Compound & Space group & System & Method & Remark & Calculated band gap [eV] & measured \\
\hline
CrAsSe & #29 & spins up-down-up-down & LDA+U & - & 0.85 & - \\
Pb6S3SeTe2 & #8 & - & HSE06 & - & 1.13 & - \\
Cs2Rb2KCuSb2 & #166 & - & HSE06 & - & 1.33 & - \\
tungsten germanide WGe & #129 & - & HSE06 & - & 0.00 & - \\
MnSn2 intermetallic & #140 & +2.4% biaxial strain in the (110) plane & LAK & - & 0.00 & - \\
Hg2Zn2S3Te & R3m & +1% biaxial strain in the (11-20) plane & HSE06 & - & 0.00 & - \\
technetium platinum oxide TcPt3O6 & #65 & -1.5% biaxial strain in the (010) plane & HSE06 & - & 0.00 & - \\
MoCo & Pmma & - & PBEsol & - & 0.00 & - \\
La2S2HF & #51 & - & HSE06 & - & 3.07 & - \\
As5P & - & freestanding sheet, +1.5% biaxial strain in its plane & HSE06 & doubtful: the k-points may have missed a band edge, or a crossing of bands & 1.00 & - \\
yttrium niobium oxide Y3NbO7 & #63 & +1.6% biaxial strain in the (001) plane & PBEsol & - & 2.93 & - \\
C4H9NO4Se & #7 & - & HSE06+D3 & - & 5.17 & - \\
GaAl7Sb2As6 & #6 & - & DD-r2SCANH & - & 1.56 & - \\
B1 YN & - & -0.75% uniaxial strain along [001] & TM & - & 0.16 & unstrained YN (Fm-3m): band gap 1.5 eV \\
Ge-III & - & -0.5% biaxial strain in the (001) plane & HSE06 & - & 1.04 & - \\
magnesium zinc oxide MgZn7O8 & #8 & -0.8% biaxial strain in the (100) plane & vdW-DF-C09 & - & 1.15 & - \\
titanium tantalum aluminum carbide Ti3TaAl2C2 & #156 & - & r2SCAN & - & 0.00 & - \\
ScV2 intermetallic & #191 & +1% biaxial strain in the (0001) plane & optPBE-vdW & - & 0.00 & - \\
C40 VSi2 & P6222 & - & TPSS & - & 0.00 & band gap 0 eV (a metal, no gap) \\
V4ZrS10 & P-3m1 & -2% biaxial strain in the (0001) plane & rev-vdW-DF2 & - & 0.00 & - \\
calcium lead selenide CaPb2Se3 & #139 & on the lattice of CaPb2S3 & MS2 & - & 0.71 & - \\
chalcopyrite CdSnAs2 & - & - & HSE06 & - & 0.21 & band gap 0.26 eV (chalcopyrite) \\
Cd5BeSSe5 & #156 & - & HSE06 & - & 1.67 & - \\
LaMnRuP2 & I-4m2 & - & r2SCAN & - & 0.00 & - \\